Calculated properties

We ran r²SCAN on CdTi(SO4)3 (space group R3c) and found that its distance to the next valence band is 0.00 eV.

When Na2S (space group Pnma) is calculated with r²SCAN, the distance to the next valence band is 0.00 eV.

When NaAg2LaCl6 (space group R-3, No. 148) is calculated with r²SCAN+rVV10, the distance to the next valence band is 0.00 eV.

When BaHg2(BO3)2 (space group P-1) is calculated with r²SCAN, the distance to the next valence band is 0.30 eV.